Simulation summary

With HSE06 ΔSCF on r2SCAN+rVV10 geometries, we obtain for a surface Al atom (bonded to 3 O, and to C of the adsorbate; 0.5 Å above the adsorbate-free surface's top heavy atom) beside reacted AlMe2(OiPr) (split into C4H10AlO (on Al and O) and CH3 (on Al)) on bare alpha-Al2O3 (0001) (0.73 nm⁻² coverage) (remark: its lab check passed, but had no case like this; other products may be lower) an Al 2p3/2 relative binding energy (substrate line set to zero) of -0.58 eV.